Calculated properties

Within HSE06, threefold vacancy beside La in polar HfO2 at Δμ(O) = −3.8 eV is found to have a relaxation energy of the first electron of 1.15 eV, an optical depth of the first electron of 3.27 eV and a binding energy of 1.70 eV.